chlorinated monoclinic HfO<sub>2</sub>(-111) surface at a Cl coverage of 9.2 nm⁻², reaction Hf(HCOO)2* + Cl* + HCOOH(g) → Hf(HCOO)3* + HCl(g) at a top Hf atom (originally bonded to 4 O and 3 Cl), surface unit cell of 1.31 nm²
functional: HSE06-D3(BJ)//r2SCAN+rVV10
remark: not checked against measurements; includes the strain of a crowded layer; may include a rearrangement of the surface
ΔE of ligand uptake: -0.10 eV

pristine Ru(0001), O atom (in CO; bonded to C) of the adsorbed product of the step Ru(dmbd)(CO)3 → Ru(dmbd)(CO)2* + CO* (dmbd = 2,3-dimethylbutadiene), at a coverage of 0.99/nm²
functional: r2SCAN+rVV10
remark: the product may have lower forms
interatomic distance between bonded O and C atoms: 1.20 angstrom
height above the topmost non-hydrogen atom of the adsorbate-free surface: 2.6 angstrom

zinc-blende ZnS(110), with one H2S for each top Zn, a third of them split into SH and H, Cl atom (in Cl3Hf; bonded to Hf; one of 3 alike) of the adsorbed product of the step S-H* + HfCl4 → S-HfCl3* + HCl, at a coverage of 0.82/nm²
functional: r2SCAN ΔSCF on r2SCAN+rVV10 geometries
remark: not checked against measurements; the surface is metastable, as it has a lower form; the product may have lower forms
ΔE<sub>B</sub>(Cl 2p3/2) relative to Hf-bonded Cl in HfCl<sub>4</sub> gas: -2.74 eV
initial-state contribution to the chlorine 2p3/2 chemical shift from chlorine bonded to hafnium in HfCl<sub>4</sub> vapour: -1.28 eV
Cl 2p3/2 BE shift due to final-state effects, referenced to Cl bound to Hf in HfCl<sub>4</sub> vapor: -1.46 eV

wurtzite ZnS with Cd on 25% of the cation sites, stress-free, one quasi-random Zn36Cd12S48 cell
functional: DFT-PBEsol
remark: not checked against measurements
piezoelectric coupling coefficient k<sub>t</sub>^2: 0.6 %